Computed values

BaRhAsF (No. 129); DFT (r2SCAN); Rh local moment: 0.32 Bohr magnetons
NpRuSbH2 (Cmcm); DFT (r2SCAN); Np local moment: 3.39 Bohr magnetons; Ru local moment: 0.10 Bohr magnetons; Sb local moment: -0.05 Bohr magnetons
EuGdH6Na (P3, No. 143); DFT (r2SCAN); Eu local moment: 6.59 Bohr magnetons; Gd local moment: 6.88 Bohr magnetons
LiCe$_2$Ir$_4$Si$_3$ (No. 115); DFT (r2SCAN); Ce local moment: 0.76 Bohr magnetons
AcCr(PO$_4$)$_2$ (No. 147); r²SCAN+U; Cr local moment: 2.43 Bohr magnetons
BaAlV$_2$O$_8$ (No. 164); DFT (r2SCAN); V local moment: -0.06 Bohr magnetons
Mn4CrTe8 (C2/m); r²SCAN+rVV10; Cr local moment: 3.34 Bohr magnetons
Cu$_3$GeBr$_2$F$_6$ (No. 12); r²SCAN+U; Br local moment: 0.06 Bohr magnetons
Rh$_2$PdSn (No. 225); DFT (r2SCAN); Rh local moment: 0.31 Bohr magnetons; Pd local moment: 0.15 Bohr magnetons
Ca$_3$Ni$_7$Pt$_2$ (No. 166); DFT (r2SCAN); Pt local moment: 0.16 Bohr magnetons
CoCrV$_4$O$_{12}$ (No. 1); r²SCAN+U; Co local moment: -2.55 Bohr magnetons; Cr local moment: 2.42 Bohr magnetons
Sr$_8$NiCu$_2$ (No. 12); r²SCAN+rVV10; Ni local moment: 0.07 Bohr magnetons
huntite-type ytterbium aluminum borate; DFT (r2SCAN); Yb local moment: 0.94 Bohr magnetons
FrYbMnSe$_3$ (No. 63); r²SCAN+rVV10; Yb local moment: -0.56 Bohr magnetons; Mn local moment: 4.08 Bohr magnetons
Ba2Cu3RhF12 (R-3m); r²SCAN+U; Cu local moment: 0.53 Bohr magnetons
Li3CeS3 (R-3); DFT (r2SCAN); Ce local moment: 1.00 Bohr magnetons
CoCrSe$_3$ (No. 36); DFT (r2SCAN); Co local moment: 1.72 Bohr magnetons; Cr local moment: 2.83 Bohr magnetons
Y$_2$Ti$_2$Ge$_2$N (No. 139); DFT (r2SCAN); Y local moment: 0.13 Bohr magnetons; Ti local moment: 0.58 Bohr magnetons; Ge local moment: -0.07 Bohr magnetons; N local moment: -0.06 Bohr magnetons
La$_2$ScInO (No. 123); DFT (r2SCAN); La local moment: 0.05 Bohr magnetons; Sc local moment: 0.13 Bohr magnetons
K$_2$UBrCl$_6$ (No. 1); r²SCAN+U; U local moment: 1.12 Bohr magnetons
SrCa2 (P4/nmm); DFT (r2SCAN); Sr local moment: 0.05 Bohr magnetons
Br9Cs3NaPu2 (P-3m1, No. 164); r²SCAN+rVV10; Pu local moment: 5.14 Bohr magnetons
Zr$_3$TaV$_8$ (No. 160); DFT (r2SCAN); Ta local moment: -0.16 Bohr magnetons
SnV4Se8 (F-43m); DFT (r2SCAN); V local moment: 1.85 Bohr magnetons
Pb$_2$PaBr$_8$ (No. 12); r²SCAN+rVV10; Pa local moment: 0.97 Bohr magnetons
ScVRh4Ga2 (P4/mmm); DFT (r2SCAN); V local moment: 1.56 Bohr magnetons; Rh local moment: 0.07 Bohr magnetons
FeRh2Pt (P4/mmm); DFT (r2SCAN); Fe local moment: 3.44 Bohr magnetons; Rh local moment: 0.41 Bohr magnetons; Pt local moment: 0.19 Bohr magnetons
Sc$_3$Hf$_2$ (No. 15); DFT (r2SCAN); Hf local moment: 0.04 Bohr magnetons
SrAg$_2$NiF$_6$ (No. 14); r²SCAN+U; Ni local moment: 1.75 Bohr magnetons
Sr$_2$CoPtO$_6$ (No. 2); r²SCAN+U; Co local moment: 2.91 Bohr magnetons; Pt local moment: 0.43 Bohr magnetons
Ta3MnAl2C (Fd-3m); DFT (r2SCAN); Ta local moment: -0.07 Bohr magnetons; Mn local moment: 2.77 Bohr magnetons; C local moment: -0.04 Bohr magnetons
CsNpBS$_4$ (No. 11); DFT (r2SCAN); Np local moment: 2.93 Bohr magnetons